compound, symmetry, system, theory, E_f [eV per atom], experimental value
ZrRu2O5, C2/m, -, r2SCAN meta-GGA, -1.73, -
ErFe4Ge2, P4_2/mnm, -, r2SCAN meta-GGA, -0.28, -
MnCu3, Pm-3m, -, r2SCAN meta-GGA, 0.01, -
Mo3Bi, I4/mmm, -, r2SCAN+rVV10, 0.04, -
Na2SnIrO6, P2_1/c, -, r2SCAN meta-GGA, -1.40, -
SnGeO4, Pbcn, -, r2SCAN+rVV10, -1.89, -
MgCoTe3, R-3, -, r2SCAN+rVV10, -0.32, -
Mg3InN3, P4_2/nmc, -, r2SCAN meta-GGA, -0.62, -
Pt2TiO6, P2/m, -, HSE06 hybrid DFT, -1.37, -
Hg2CdO2, R-3m, -, r2SCAN meta-GGA, -0.64, -
rutile GeO2, P4_2/mnm, -, HSE06 hybrid DFT, -1.70, "formation enthalpy = -580.2 kJ/mol (crII, 298.15 K)"
BiSnCl5, P-1, -, r2SCAN+rVV10, -1.22, -
Ga(CO3)F, P21/c, -, r2SCAN+rVV10, -1.94, -
NbBeB, P-6m2, -, r2SCAN meta-GGA, -0.71, -
CuFeO2, R-3, -, r2SCAN+U, -1.10, "CuFeO2 (R-3m): formation enthalpy = -127.3 kcal/mol (single crystal, 298 K)"
ZnSnSb2, F-43m, -, r2SCAN+rVV10, -0.04, -
defect chalcopyrite HgGa2S4, -, -, r2SCAN meta-GGA, -0.67, -
Pt3RhO5, P2/m, -, r2SCAN meta-GGA, -0.58, -
Nb2Co3As6, C2/m, -, r2SCAN+rVV10, -0.28, -
Au5BO4, P1, -, r2SCAN meta-GGA, -0.62, -
Li4NbO5, C2/c, -, r2SCAN meta-GGA, -2.31, -
FeTiN2, R-3m, without spin polarization, r2SCAN meta-GGA, -0.90, -
WS4, P4/mcc, -, r2SCAN+rVV10, -0.24, -
Fe4GeO8, R3m, -, r2SCAN+U, -1.52, -
BaZnSbTe4, P2_1/m, -, r2SCAN meta-GGA, -0.72, -
Mg5CrAs4, P-3m1, -, r2SCAN+rVV10, -0.64, -
Co3Ge, Immm, -, r2SCAN meta-GGA, 0.03, -
ScSnNbO6, Pbca, -, r2SCAN meta-GGA, -2.81, -
Mo2Te3, P21/m, -, r2SCAN+rVV10, -0.11, -
SnGe2O5, P-1, -, r2SCAN+rVV10, -1.68, -
RuIrSn6, P4/n, -, DFT (PBEsol), -0.19, -
Ag2MgSnTe4, I-42m, -, r2SCAN+rVV10, -0.34, -